DFT results

* S at the Σ13 (431)[-111] STGB in bcc Mo, 1.01 nm² per solute atom: DFT (PBEsol) (remark: only its sign in r2SCAN was checked against measurements) Δ(2γ_int) per solute atom in the Rice-Wang model, solute at its most stable site on either fracture surface (negative = embrittling) -2.29 eV
* Zn at the (10-12)[1-210] symmetric tilt grain boundary in hcp Ru, one solute atom per 0.69 nm²: DFT (PBEsol) (remark: only its sign in r2SCAN was checked against measurements) Δ(2γ_int) per solute atom in the Rice-Wang model, solute at its most stable site on either fracture surface (negative = embrittling) -1.25 eV
* Ni at the coincidence interface of Cu(111) with Si-terminated 3C-SiC(111), one solute atom per 0.72 nm², matched at 13:9 surface cells, rotated by 13.9°, SiC strained by -1.4% and -1.4%: RPBE (remark: the same calculation in r2SCAN missed its lab check; an idealized interface, with no sites tried inside the SiC; the conductor would break within itself first; includes a transfer of charge that parted faces wouldn't have) solute-induced change in the work of separation per solute atom in the Rice-Wang model, solute on the SiC side after fracture (negative = embrittling) 0.19 eV
* interstitial N at the coincidence interface of Si-terminated CoSi2(111) with N-terminated wurtzite AlN(000-1), Γ = 1/1.10 atoms/nm², 9:13 interface supercell, twisted by 13.9°, AlN lattice strained 0.7% and 0.7%: DFT (PBEsol) (remark: the same calculation in r2SCAN missed its lab check; an idealized interface, with no sites tried inside the AlN; the conductor would break within itself first) solute-induced change in the work of separation per solute atom in the Rice-Wang model, solute on the CoSi2 side after fracture (negative = embrittling) 0.65 eV
* Co at the Mo(110)/TaN(0001) coincidence interface with Ta-terminated WC-type TaN, Γ = 1/1.05 atoms/nm², 15:14 interface supercell, twisted by 0.4°, TaN lattice strained 1.4% and -0.7%: r2SCAN meta-GGA (remark: this method missed its lab check; an idealized interface, with no sites tried inside the TaN; the host has moments that may be an artifact) solute-induced change in the work of separation per solute atom in the Rice-Wang model, solute on the TaN side after fracture (negative = embrittling) -0.41 eV, change in ideal work of separation per unit area on solute segregation, solute remaining on the TaN surface -0.06 J/m^2
* Ta segregated to the coincidence interface between Mo(110) and N-terminated wurtzite AlN(000-1), Γ = 1/0.84 atoms/nm², 6:5 interface supercell, twisted by 19.5°, AlN lattice strained 1.4% and -0.6%: r2SCAN meta-GGA (remark: this method missed its lab check; an idealized interface, with no sites tried inside the AlN) free-surface minus interface segregation energy per solute atom (Rice-Wang, negative = embrittling), with the solute on the Mo fracture surface 0.21 eV, change in work of separation per area for cleavage that leaves the solute on molybdenum 0.04 J/m^2
* Ir(Sc) Σ11 (113)/[1-10] symmetric tilt grain boundary, fcc Ir host with Sc at the boundary, 0.86 nm² per solute atom: RPBE (remark: only its sign in r2SCAN was checked against measurements) effect of solute on work of separation, per solute atom, Rice-Wang (positive = cohesion-enhancing, negative = embrittling), without solute rearrangement to other surface sites -0.44 eV
* nitrogen incorporated interstitially at the coincidence phase boundary between (111)-oriented Al3Sc and (0001)-oriented ruthenium, A = 0.87 nm² per solute, coincidence lattice of 3:13 surface meshes, azimuthal rotation 16.1°, Ru strained by 2.7% and 2.7%: DFT (PBEsol) (remark: the same calculation in r2SCAN missed its lab check; an idealized interface, with no sites tried inside the Ru; the conductor would break within itself first) free-surface minus interface segregation energy per solute atom (Rice-Wang, negative = embrittling), with the solute on the Ru fracture surface -0.23 eV
* C1 (CaF2-type) CoSi2 with Al substituted on Si sites at the Σ11 (113)[1-10] symmetric tilt grain boundary, 0.94 nm² per solute atom: r2SCAN meta-GGA (remark: not checked against measurements; the host has moments that may be an artifact; the fracture surfaces are metastable) Δ(2γ_int) per solute atom in the Rice-Wang model, solute at its most stable site on either fracture surface (negative = embrittling) 0.20 eV, ΔW_sep (solute at its lowest-energy fracture-surface site) 0.03 J/m^2, E_seg^FS (substitutional in bulk CoSi2 → lowest-energy site on either fracture surface, negative = bound) -0.44 eV
* Cu at the Ir(111)/TaN(0001) coincidence interface with Ta-terminated WC-type TaN, Γ = 1/1.02 atoms/nm², 16:13 interface supercell, twisted by 13.9°, TaN lattice strained 2.7% and 2.7%: r2SCAN meta-GGA (remark: this method missed its lab check; an idealized interface, with no sites tried inside the TaN; the host has moments that may be an artifact; the conductor would break within itself first) free-surface minus interface segregation energy per solute atom (Rice-Wang, negative = embrittling), with the solute on the Ir fracture surface -0.14 eV, change in work of separation per area for cleavage that leaves the solute on iridium -0.02 J/m^2
* Al-substituting Ti at the [001] symmetric tilt Σ5 (310) grain boundary in CsCl-type RhAl, 0.84 nm² per solute atom: DFT (PBEsol) (remark: not checked against measurements) Δ(2γ_int) per solute atom in the Rice-Wang model, solute at its most stable site on either fracture surface (negative = embrittling) -0.09 eV
* Al3Sc (L12, Cu3Au structure type), Σ5 (210)[001] symmetric tilt GB, Mo on Al site, 1.12 nm² per solute atom: r2SCAN meta-GGA (remark: not checked against measurements) Δ(2γ_int) per solute atom in the Rice-Wang model, solute at its most stable site on either fracture surface (negative = embrittling) 0.55 eV, ΔW_sep (solute at its lowest-energy fracture-surface site) 0.08 J/m^2, E_seg^FS (substitutional in bulk Al3Sc → lowest-energy site on either fracture surface, negative = bound) -0.30 eV
* Si at the Σ3 (111)[1-10] symmetric tilt grain boundary in fcc Rh, one solute atom per 0.75 nm²: DFT (PBEsol) (remark: only its sign in r2SCAN was checked against measurements) Δ(2γ_int) per solute atom in the Rice-Wang model, solute at its most stable site on either fracture surface (negative = embrittling) -0.51 eV
* S replacing Mo at the (103)[010] STGB in C11b MoSi2, 0.99 nm² per solute atom: DFT (PBEsol) (remark: not checked against measurements) Δ(2γ_int) per solute atom in the Rice-Wang model, solute at its most stable site on either fracture surface (negative = embrittling) -4.81 eV
* interstitial C at the metastable form of the coincidence interface of Al-terminated θ-CuAl2(001) with N-terminated WC-type TaN(0001), one solute atom per 1.08 nm², matched at 3:15 surface cells, rotated by 15°, TaN strained by 0.1% and -3.7%: DFT (PBEsol) (remark: the same calculation in r2SCAN missed its lab check; an idealized interface, with no sites tried inside the TaN; the clean interface may be only metastable; a lower structure may exist; the fracture surfaces are metastable; a lower, rearranged form isn't counted; the conductor would break within itself first) solute-induced change in the work of separation per solute atom in the Rice-Wang model, solute on the TaN side after fracture (negative = embrittling) -0.09 eV
* O at the coincidence interface of Mo(110) with bcc Ta(110), one solute atom per 0.63 nm², matched at 9:8 surface cells, rotated by 19.5°, Ta strained by 1.1% and 1.1%: RPBE (remark: the same calculation in r2SCAN missed its lab check; an idealized interface, with no sites tried inside the Ta; an atom of the conductor has entered the other material) free-surface minus interface segregation energy per solute atom (Rice-Wang, negative = embrittling), with the solute on the Ta fracture surface -2.69 eV
* Cl-for-Si substitution at the (113) twin interface in TiSi2 with the C54 structure, Γ = 1/0.72 atoms/nm², orthorhombic axes labelled so that a < b < c: RPBE (remark: not checked against measurements; the fracture surfaces are metastable) Δ(2γ_int) per solute atom in the Rice-Wang model, solute at its most stable site on either fracture surface (negative = embrittling) -3.04 eV
* Mo at the coincidence interface of Ru(0001) with β-Si3N4(0001), one solute atom per 1.58 nm², matched at 25:3 surface cells, rotated by 30°, Si3N4 strained by 2.6% and 2.6%: DFT (PBEsol) (remark: the same calculation in r2SCAN missed its lab check; an idealized interface, with no sites tried inside the Si3N4) free-surface minus interface segregation energy per solute atom (Rice-Wang, negative = embrittling), with the solute on the Ru fracture surface 0.11 eV
* Sn at the coincidence interface of Cu(111) with β-Si3N4(0001), one solute atom per 0.50 nm², matched at 9:1 surface cells, rotated by 0°, Si3N4 strained by -0.3% and -0.3%: RPBE (remark: the same calculation in r2SCAN missed its lab check; an idealized interface, with no sites tried inside the Si3N4; the conductor would break within itself first; the fracture surfaces are metastable) free-surface minus interface segregation energy per solute atom (Rice-Wang, negative = embrittling), with the solute on the Cu fracture surface -0.83 eV
* S occupying a Ni site at the coincidence-site-lattice Σ9 (221)[1-10] symmetric tilt boundary in CsCl-type NiAl, 0.74 nm² per solute atom: RPBE (remark: not checked against measurements; the cut leaves faces that lie above the crystal's plain ones) Δ(2γ_int) per solute atom in the Rice-Wang model, solute at its most stable site on either fracture surface (negative = embrittling) -3.00 eV
* Cu(S) Σ11 (332)/[1-10] symmetric tilt grain boundary, fcc Cu host with S at the boundary, 1.20 nm² per solute atom: r2SCAN meta-GGA (remark: only its sign was checked against measurements) Δ(2γ_int) per solute atom in the Rice-Wang model, solute at its most stable site on either fracture surface (negative = embrittling) -1.85 eV, ΔW_sep (solute at its lowest-energy fracture-surface site) -0.25 J/m^2
* P substituting for Ir at the metastable form of the coincidence interface of IrAl(110) with O-terminated α-quartz SiO2(0001), Γ = 1/1.27 atoms/nm², 10:6 interface supercell, twisted by 0°, SiO2 lattice strained 1.4% and -0.6%: RPBE (remark: the same calculation in r2SCAN missed its lab check; an idealized interface, with no sites tried inside the SiO2; the partner has distorted; the clean interface may be only metastable; the conductor would break within itself first; the fracture surfaces are metastable; the bare oxygen-rich face may have a lower form) solute-induced change in the work of separation per solute atom in the Rice-Wang model, solute on the IrAl side after fracture (negative = embrittling) 0.23 eV
* Cl segregated to the coincidence interface between Cu(111) and Al-terminated wurtzite AlN(0001), Γ = 1/0.72 atoms/nm², 13:9 interface supercell, twisted by 13.9°, AlN lattice strained -2.2% and -2.2%: DFT (PBEsol) (remark: the same calculation in r2SCAN missed its lab check; an idealized interface, with no sites tried inside the AlN; the conductor would break within itself first; includes a transfer of charge that parted faces wouldn't have) solute-induced change in the work of separation per solute atom in the Rice-Wang model, solute on the AlN side after fracture (negative = embrittling) -3.56 eV
* substitutional Si on Cu sites at the (112)[1-10] symmetric tilt grain boundary of θ-phase CuAl2, 0.83 nm² per solute atom: RPBE (remark: not checked against measurements; the fracture surfaces are metastable) Δ(2γ_int) per solute atom in the Rice-Wang model, solute at its most stable site on either fracture surface (negative = embrittling) -0.63 eV
* S substituting for Ni at the (011) twin boundary in MnP-type NiSi, one solute atom per 0.66 nm²: RPBE (remark: not checked against measurements) effect of solute on work of separation, per solute atom, Rice-Wang (positive = cohesion-enhancing, negative = embrittling), without solute rearrangement to other surface sites -1.73 eV
* Sn at the fcc Au Σ7 (321)[-111] symmetric tilt GB, 0.95 nm² per solute atom: RPBE (remark: only its sign in r2SCAN was checked against measurements) effect of solute on work of separation, per solute atom, Rice-Wang (positive = cohesion-enhancing, negative = embrittling), without solute rearrangement to other surface sites -0.24 eV
* P replacing Si at the coincidence-lattice interface between Ti(0001) and Si-terminated CoSi2(111), A = 0.86 nm² per solute, coincidence lattice of 7:12 surface meshes, azimuthal rotation 10.9°, Ti strained by -2.2% and -2.2%: r2SCAN meta-GGA (remark: this method missed its lab check; an idealized interface, with no sites tried inside the Ti; the partner has distorted; the fracture surfaces are metastable; the host has moments that may be an artifact; the interface was relaxed in a higher electronic state; the conductor would break within itself first) free-surface minus interface segregation energy per solute atom (Rice-Wang, negative = embrittling), with the solute on the Ti fracture surface 0.16 eV, change in work of separation per area for cleavage that leaves the solute on titanium 0.03 J/m^2
* Cu segregant at the Ti-terminated Ru(0001)/TiN(111) coincidence interface, Γ = 1/1.01 atoms/nm², 16:13 interface supercell, twisted by 13.9°, TiN lattice strained 0.3% and 0.3%: DFT (PBEsol) (remark: the same calculation in r2SCAN missed its lab check; an idealized interface, with no sites tried inside the TiN; the conductor would break within itself first) free-surface minus interface segregation energy per solute atom (Rice-Wang, negative = embrittling), with the solute on the Ru fracture surface -0.19 eV
* H-segregated Ir(111)/TiN(001) coincidence interface, Γ = 1/1.02 atoms/nm², 16:11 interface supercell, twisted by 4.3°, TiN lattice strained 3.6% and 0.3%: RPBE (remark: the same calculation in r2SCAN missed its lab check; an idealized interface, with no sites tried inside the TiN) free-surface minus interface segregation energy per solute atom (Rice-Wang, negative = embrittling), with the solute on the Ir fracture surface -0.67 eV
* As replacing Si at the (112)[1-10] STGB in C11b WSi2, 0.82 nm² per solute atom: RPBE (remark: not checked against measurements) Δ(2γ_int) per solute atom in the Rice-Wang model, solute at its most stable site on either fracture surface (negative = embrittling) -1.15 eV
* C occupying Si sites at the coincidence-lattice interface of tetragonal WSi2(110) against Ti-terminated TiN(111), Γ = 1/0.71 atoms/nm², 4:9 interface supercell, twisted by 0.2°, TiN lattice strained 1.2% and 0.4%: RPBE (remark: the same calculation in r2SCAN missed its lab check; an idealized interface, with no sites tried inside the TiN; the conductor would break within itself first) solute-induced change in the work of separation per solute atom in the Rice-Wang model, solute on the TiN side after fracture (negative = embrittling) -0.61 eV
* P substituting for Cu at the coincidence interface of Al-terminated θ-CuAl2(001) with TiN(001), one solute atom per 0.72 nm², matched at 1:4 surface cells, rotated by 0°, TiN strained by 0.3% and 0.3%: DFT (PBEsol) (remark: the same calculation in r2SCAN missed its lab check; an idealized interface, with no sites tried inside the TiN) solute-induced change in the work of separation per solute atom in the Rice-Wang model, solute on the TiN side after fracture (negative = embrittling) 0.26 eV